DFT results

Formula; Space group; Case; Theory; Ionization potential [eV]
(11-20)-oriented ordered Ga0.5Al0.5Bi surface; #160; 9.0 Å thick; N12; 3.84